Q: What does r2SCAN give for MgSe2 in Pnnm?
A: The mean electron effective mass is 0.46 m_e.

Task: estimate the r2SCAN result for La2MgAu4Zn3 in P-4m2.
Answer: absorption of a small sphere in water (400 to 700 nm) 28 μm²/μm³ and absorption of a small sphere in water (700 to 1350 nm) 4.3 μm²/μm³

Task: estimate the r2SCAN+rVV10 result for C11H14N2O5 in P21.
Answer: elastic constant (C46) -0.2 GPa

Task: estimate the r2SCAN result for CaYAl4 in F-43m.
Answer: interband ε2 (0.5 eV) 94, interband ε2 (0.75 eV) 50, interband ε2 (1 eV) 27, interband ε2 (1.25 eV) 20, interband ε2 (1.5 eV) 17 and interband ε2 (2 eV) 26